Simulation summary

compound & symmetry & system & expt. & method & remark & result \\
\hline
Li$_{4}$La$_{4}$Si$_{5}$Ge & Cm, No. 8 & - & - & PBEsol & - & formation energy from the elements -0.66 eV/atom \\
TiTaC & P3m1 & - & - & PBEsol & - & cell length a 3.052 Å; cell length c 4.881 Å; crystal density 10.15 g/cm³; mean nearest-neighbour distance 2.135 Å; closest atom–atom distance 2.120 Å \\
VNbO$_{4}$ & Imm2, No. 44 & - & - & PBEsol & - & cell length a 3.946 Å; cell length b 6.144 Å; cell length c 8.677 Å \\
WTiO4 & I-4m2 & - & - & PBE & - & average DOS within approximately ±0.2 eV of the Fermi level 0.333 states/eV per atom \\
CaC2-II & C2/c & (010) surface, 8.2 Å film & - & PBEsol & - & surface energy σ 0.92 J/m² \\
BiSbTe3 & C2/m & neutral Te vacancy (next to 6 Sb), 30-atom cell & - & PBE+D3(BJ) & - & mean outward displacement of first-shell atoms from the defect site -0.122 Å; displacement d$_{max}$ of the most displaced host atom 0.126 Å \\
Fe4Co & R-3m & (0001) surface, 12.3 Å film & - & PBEsol & - & calculated band gap 0.00 eV \\
TaNbCN & R-3m & (11-20) surface, 7.8 Å film & - & r2SCAN & - & workfunction 3.78 eV \\
TiSi3O8 & P3m1 & - & - & PBEsol & doubtful & electron effective mass m* 4.37 m_0 \\
Sb$_{2}$STe$_{2}$ & R3m, No. 160 & two-dimensional crystal, layer count 1 & - & LDA & doubtful & electron affinity (EA) 4.24 eV \\
InGa$_{2}$P$_{2}$As & Cm, No. 8 & neutral As vacancy, 36-atom simulation cell & - & PBEsol & doubtful & total spin moment m$_{s}$ of the cell 0.438 μ_B; maximum local spin moment 0.044 μ_B \\
In$_{2}$Ga$_{3}$AlN$_{6}$ & P3m1, No. 156 & - & - & PBE & - & calculated maximum bandgap in the neighbourhood of the Fermi energy 0.530 eV; calculated energy gap between occupied and unoccupied states 0.530 eV \\
Ga$_{6}$AsSb$_{5}$ & Pmm2, No. 25 & In on the Ga site (site 1 of 4), sublattice concentration 1/12 & - & PBEsol & - & cell length a 4.295 Å; cell length b 12.93 Å; cell length c 6.057 Å; ⟨d$_{NN}$⟩ (dopant site, 4-fold coordination) 2.778 Å; lattice volume change on a per-atom basis 1.709 % \\
HfVSi$_{4}$(010) surface & Amm2, No. 38 & t$_{film}$ = 7.1 Å & - & vdW-DF-C09 & - & average DOS within approximately ±0.2 eV of the Fermi level 0.427 states/eV per atom \\
SrSi & Cmcm & - & - & PBE+D4 & doubtful & mean Fermi velocity ⟨v$_{F}$⟩ 3.501 10⁵ m/s \\
Cs4PdNiSb4 & C2/m & (010) surface, 11.3 Å film & - & PBEsol & - & mean nearest-neighbour distance 2.932 Å; closest atom–atom distance 2.501 Å \\
Ta$_{3}$In$_{5}$ & Im-3m, No. 229 & - & - & PBEsol & - & formation energy from the elements 0.41 eV/atom \\
NiSb$_{2}$(010) surface & Pnnm, No. 58 & t$_{film}$ = 9.6 Å & - & LDA & - & average DOS within approximately ±0.2 eV of the Fermi level 0.533 states/eV per atom \\
Cd$_{5}$BeS$_{3}$Se$_{3}$ & P3m1, No. 156 & - & - & r2SCAN & - & cell length a 4.126 Å; cell length c 20.46 Å \\
fcc Ir(111) surface & - & t$_{film}$ = 11.2 Å & work function 5.79 eV (fcc, (111) face, field emission) & r2SCAN & - & workfunction 5.55 eV \\
Cu & Fm-3m, No. 225 & substitutional Ag dopant, x_Ag = 12.5% & - & PBE+rVV10L & doubtful: the k-mesh, or the interpolation on it, may be too coarse & average DOS within approximately ±0.4 eV of the Fermi level 0.321 states/eV per atom \\
wurtzite ZnO(10-10) surface & - & t$_{film}$ = 8.4 Å & - & rigid-ion Morse (force field) & - & surface energy σ 1.22 J/m² \\
Al$_{3}$In$_{2}$BN$_{6}$ & P1, No. 1 & - & - & r2SCAN & doubtful: it includes the strain energy of another functional's geometry & E$_{mix}$ (ref. AlInN$_{2}$ and AlBN$_{2}$, both Cm) 43.21 meV atom⁻¹ \\
InLiO(110) surface & P4/mmm, No. 123 & t$_{film}$ = 10.4 Å & - & PBEsol & - & average DOS within approximately ±0.2 eV of the Fermi level 0.172 states/eV per atom \\
hcp Y & P6$_{3}$/mmc, No. 194 & - & - & PBEsol & - & average DOS within approximately ±0.2 eV of the Fermi level 1.939 states/eV per atom \\
InGaTe$_{2}$(11-20) surface & R-3m, No. 166 & t$_{film}$ = 4.2 Å & - & PBEsol & - & mean nearest-neighbour distance 2.791 Å; height difference between the highest and lowest nuclei in the film 2.628 Å; closest atom–atom distance 2.668 Å \\
InGa(110) surface & Pm-3m, No. 221 & t$_{film}$ = 7.5 Å & - & PBEsol & - & surface energy σ 0.45 J/m² \\
Co3Pt5GeSi7 & Pm & Al substituting for Si (site 5 of 7), 14.3% Al & - & LDA & - & average DOS within approximately ±0.4 eV of the Fermi level 0.262 states/eV per atom \\
InGa$_{2}$AsSb$_{2}$ & P3m1, No. 156 & neutral antisite As on the In sublattice, 24-atom simulation cell & - & LDA & - & average DOS within approximately ±0.4 eV of the Fermi level 0.162 states/eV per atom \\
RhCo(10-10) surface & R-3m, No. 166 & t$_{film}$ = 3.8 Å & - & PBE & - & total magnetic moment per atom 1.38 μB per atom \\
defect stannite ZnIn$_{2}$Se$_{4}$(101) surface & - & t$_{film}$ = 15.7 Å & - & PBE+D3 & doubtful: it includes the strain energy of another functional's geometry & surface energy σ 0.61 J/m² \\
CaY$_{2}$Te$_{3}$Se & Pm, No. 6 & - & - & PET-OMat-S (machine-learned potential) & - & bulk elastic modulus 35 GPa \\